Al1 As3 In4 N2 (R3m) (using the Ga4AlN2As3 cell parameters) was studied in r²SCAN (remark: without LO-TO splitting), where its maximum zone-center phonon frequency (no LO-TO splitting) equals 637 1/cm.
Al1 C2 Cs1 S6 (R-3) was studied in GGA-PBEsol, where its B0 equals 29 GPa.
Ca2 O5 Sc2 (P4/mmm) was studied in r²SCAN, where its heat of formation equals -3.36 eV per atom.
Within BEEF-vdW, Ba2V2Se2OF2 (I4/mmm) (remark: not the ground state) is found to have a mean density of states in a window of roughly ±0.2 eV centred on EF of 0.439 states/eV per atom, a spin polarization P close to the Fermi level of 73.10 % and a maximum site-projected spin moment of 2.417 μ_B.
Within PET-OMat-S (machine-learned potential), As4 In4 S1 Zn1 (R3m) is found to have a C44 of 22.15 GPa, a Poisson's ratio νH in the Hill approximation of 0.284, a longitudinal wave velocity of the polycrystalline aggregate of 4.024 km s⁻¹, an isotropic aggregate VS of 2.209 km s⁻¹ and a Debye temperature derived from elastic moduli of 241.5 K.
In2Ga2Sb3As (C2) was studied in PET-MAD-S 1.6 (machine-learned potential), where its heat of formation equals -0.26 eV per atom.
Rh1 Y1 (P6_3/mmc) was studied in HSE, where its mean density of states in a window of roughly ±0.2 eV centred on EF equals 0.392 states/eV per atom and its mean Fermi velocity ⟨vF⟩ equals 4.455 10⁵ m/s.
Within rev-vdW-DF2, In2 Y1 Zr1 (Fm-3m) is found to have a heat of formation of -0.31 eV per atom.
Al1 In1 N4 Sc2 (C2/m) (-1.6% strain applied along the [100] axis) was studied in B1WC, where its calculated direct gap Eg,dir equals 3.022 eV.
Within r²SCAN, C2 Ta1 W2 (Immm) is found to have a lowest optical phonon frequency at Γ (imaginary shown as negative) of 118.7 1/cm.
I4 Mg1 Nb1 (R-3m) was studied in rVV10, where its lowest optical phonon frequency at Γ (imaginary shown as negative) equals 19.13 1/cm.
Within GGA-PBEsol, Ba1 Ir2 Sn2 (I4/mmm) is found to have a calculated VBM–CBM gap of 0.00 eV.
Within GGA-PBEsol, Ga2Si2O7 (Fd-3m) is found to have a G_VRH of 69.29 GPa, a Hill-averaged Young's modulus of 190.8 GPa, a C11 of 519.1 GPa, a C12 of 129.0 GPa and a C44 of 28.58 GPa.
Within r²SCAN, Al3 As2 Cd3 Sb1 Se3 (Cm) is found to have a static k value of 10.6.
Within r2SCAN+rVV10, Al1 Si1 Te1 (R-3m) (applied [1-100]–[0001] shear of +3%) is found to have a strain energy per atom of 0.995 meV/atom and a shear stress component of 0.417 GPa.
Within PET-OMat-S+D3(BJ) (machine-learned potential), Cu2 Mn1 Se4 Si1 (I-42m) (using the Cu2CdSiSe4 cell parameters) (remark: without LO-TO splitting) is found to have a maximum zone-center phonon frequency (no LO-TO splitting) of 379 1/cm.